DFT results

rev-vdW-DF2 predicts that the band of the Si-H stretch of SiH bonded to three Si (3 modes per cell) at the reacting site after the step SiHCl3(g) → SiHCl2* + Cl* (at two bonded surface atoms (bare Si and bare Si)) on H-terminated Si(110) (apart from the reaction site) (cell area 1.3 nm²) (remark: not checked against measurements; the product may have lower forms) has an infrared intensity (per cell, field normal to the surface) of 12 km/mol.
r2SCAN+rVV10 predicts that the band of the symmetric N-C stretch of CH3 bonded to N (mixed with the rock of CH3 bonded to N; one mode per cell) at the reacting site after the step O-Hf(C5H5)(NMe2)2* → O-HfH(C5H5)(NMe2)* + MeN=CH2 (earlier: HfCp(NMe2)3 binds at O-H and loses NMe2 as HNMe2) on (101)-oriented alpha-cristobalite SiO$_2$ with 4.9 Q3 Si-OH surface sites per nm² (cell area 1.6 nm²) (remark: not checked against measurements; the product may have lower forms) has an infrared intensity (per cell, field normal to the surface) of 8.2 km/mol.